Simulation summary

1. CsMnICl2 (R-3m): r2SCAN+U+rVV10 shifted to the HSE06 gap RI at 589 nm (polarization ⊥ c) 1.88, refractive index at 589 nm for light polarized along c 1.87
2. C14H6K2O18Tb2 (P-1): r2SCAN+rVV10 shifted to the HSE06 gap index of refraction at 37° to the a-axis for a wavelength of 589 nm 1.63, n(589 nm) at 20° from the b axis 1.72, n(589 nm) at 53° from c 1.84
3. barium strontium lead sulfide (Ba2SrPbS4) (Imma): r2SCAN shifted to the HSE06 gap+SOC RI at 589 nm (along a) 2.55, refractive index for 589 nm light polarised parallel to the b-axis 2.60, refractive index at 589 nm for light polarized along c 2.56
4. protactinium iron hydride (PaFeH6) (R-3m): r2SCAN shifted to the HSE06 gap RI at 589 nm (polarization ⊥ c) 3.11, refractive index at 589 nm for light polarized along c 3.17
5. MgFe2Br8 (C2/m): r2SCAN+U+rVV10 shifted to the HSE06 gap refractive index for 589 nm light polarised parallel to the b-axis 1.99, n(589 nm) at 11° from c 2.13, index of refraction at 14° to the a-axis for a wavelength of 589 nm 2.23
6. NaNS2O4F2 (P21/c): r2SCAN shifted to the HSE06 gap n(589 nm) at 4° from c 1.49, refractive index for 589 nm light polarised parallel to the b-axis 1.51, RI at 589 nm (almost normal to the bc plane) 1.56
7. magnesium vanadium oxide (Mg3VO4) (P2/c): r2SCAN+U shifted to the HSE06 gap refractive index at 589 nm normal to the bc plane 1.84, refractive index for 589 nm light polarised parallel to the b-axis 1.86, refractive index at 589 nm for light polarized along c 1.90
8. francium technetium fluoride (FrTcF8) (P4/nmm): r2SCAN shifted to the HSE06 gap+SOC RI at 589 nm (polarization ⊥ c) 1.85, refractive index at 589 nm for light polarized along c 1.82
9. CsCuHfS3 (Cmcm): r2SCAN shifted to the HSE06 gap RI at 589 nm (along a) 2.77, refractive index for 589 nm light polarised parallel to the b-axis 2.42, refractive index at 589 nm for light polarized along c 2.95
10. SrZnSbBr (R-3m): r2SCAN+rVV10 shifted to the HSE06 gap RI at 589 nm (polarization ⊥ c) 3.12, refractive index at 589 nm for light polarized along c 2.86
11. C9H7AgBF4N7 (P21/m): r2SCAN+rVV10 shifted to the HSE06 gap n(589 nm) at 31° from c 1.51, index of refraction at 28° to the a-axis for a wavelength of 589 nm 1.85, refractive index for 589 nm light polarised parallel to the b-axis 1.96
12. KPaSe2S (P4/mmm): r2SCAN+rVV10 shifted to the HSE06 gap RI at 589 nm (polarization ⊥ c) 2.91, refractive index at 589 nm for light polarized along c 2.94